According to r²SCAN, the (100) surface of orthorhombic WMo3C4 (No. 31) (7.2 Å thick layer) has a mean distance to the nearest neighbour of 2.112 Å, a distance between the film's outermost nuclei of 5.636 Å and a shortest distance between two atoms of 2.026 Å.